DFT results

Formula	Case	Functional	Remark	Minimum segregation energy over all sites, relative to a substitutional site in bulk Cu (negative if bound) [eV]
Ge impurity at the Σ5 (310)[001] symmetric tilt grain boundary in face-centered cubic Cu	one solute atom per 0.81 nm²	RPBE	the same calculation in r2SCAN missed its lab check	-0.33